First-principles data

## Co1 Ni2 in I4<sub>1</sub>/amd, (001) facet, 20.7 Å thin film
GGA-PBEsol results
electronic density of states near the Fermi level (within about 0.2 eV): 1.320 states/eV per atom
spin polarization near the Fermi level: -78.27 %
highest spin moment of any atom: 1.955 Bohr magnetons